Compound & Space group & System & Functional & Remark & Result \\
\hline
rhombohedral Bi$_{2}$Se$_{3}$ & - & conduction-band electrons & HSE06 + SOC & - & highest power factor over relaxation time (with a coefficient of at least 100 microvolt per K, 300 K) 1.3 ×10¹⁰ W/(m K² s); highest power factor over relaxation time (with a coefficient of at least 100 microvolt per K, 600 K) 5.5 ×10¹⁰ W/(m K² s) \\
ZrRhSb & F-43m & holes & r²SCAN + SOC & The undoped crystal's own electrons and holes change the coefficient by 10 μV/K or more up to 10¹⁸ per cm³ at 900 K, and the second set's often at heavier doping and lower temperature too. Those values hang on the gap, and on giving electrons and holes the same relaxation time. HSE06 gives these bands a gap of 1.49 eV & highest power factor over relaxation time (300 K) 11 ×10¹⁰ W/(m K² s); highest power factor over relaxation time (600 K) 40 ×10¹⁰ W/(m K² s); highest power factor over relaxation time (900 K) 81 ×10¹⁰ W/(m K² s) \\